{"formula": "cubic PbZrO3", "sg": "Pm-3m", "xc": "B3LYP", "calculated energy band gap [eV]": 3.9}
{"formula": "Sn7RhAg32Se32", "sg": "Cm", "xc": "r2SCAN+rVV10", "shear elastic modulus [GPa]": 11, "Young modulus [GPa]": 29}
{"formula": "MoScO4", "sg": "C2/m", "xc": "DD-RSH-CAM with spin-orbit coupling", "calculated energy band gap [eV]": 2.3}
{"formula": "Pd3Ca2 (001) surface", "sg": "Immm", "xc": "r²SCAN", "E_surf [J/m^2]": 0.9}
{"formula": "HfVO4", "sg": "C2/m", "xc": "r²SCAN", "crystallographic density Dx [g/cm3]": 6.27, "energy relative to competing phases [meV per atom]": 59, "cohesive energy of the solid [eV per atom]": 6.89}
{"formula": "KZnAs", "sg": "P4/nmm", "case": "(001) surface", "xc": "r2SCAN+rVV10", "VBM depth below vacuum [eV]": 1.6}
{"formula": "Ti16Zn16O47Se", "sg": "P1", "xc": "r2SCANh", "net spin moment [μB/atom]": 0.0}
{"formula": "HfCu2Se3", "sg": "C2/m", "xc": "r²SCAN", "volume per atom [A^3/atom]": 21}
{"formula": "Ba3CaZn2", "sg": "P4mm", "xc": "PBEsol", "crystallographic density Dx [g/cm3]": 4.35, "energy relative to competing phases [meV per atom]": 31, "N(EF) [per eV per atom]": 1.10}
{"formula": "C36 Zn2Nb", "xc": "r²SCAN", "shear elastic modulus [GPa]": 95, "Young modulus [GPa]": 238}
{"formula": "ordered Pt3Cd0.5Zn1.5", "sg": "P2_1/m", "case": "face: (0 0 1)", "xc": "r²SCAN", "surface energy of the most stable (001) termination [J/m^2]": 1.37, "work function of the most stable (001) termination [eV]": 3.85}
{"formula": "AlCr2C MAX phase (10-10) surface", "case": "no spin", "xc": "LDA", "work function φ [eV]": 4.6}